Simulation summary

PBEsol gives zirconium orthosilicate (#88) (in the ZrGeO4 lattice) a lowest q = 0 optical phonon frequency ν_opt (minus sign if imaginary) of 177.0 cm^-1, a ⟨ε_∞⟩ of 4.691, a directionally averaged long-wavelength refractive index of 2.166 and an optical birefringence (extraordinary minus ordinary) of -0.026. When unstrained ZrSiO4 (phase not stated) is measured, the electronic permittivity is 3.8 (refractive index squared). When unstrained ZrSiO4 (zircon, I41/amd) is measured, the refractive index is 1.93 (at 589 nm, single value listed) and the size of the birefringence is 0.06 (single crystal, high zircon (non-metamict)).